{"formula": "Cu2CdSiTe4", "sg": "Aem2, #39", "xc": "r2SCAN meta-GGA", "θD from the mean sound velocity [K]": 199.2}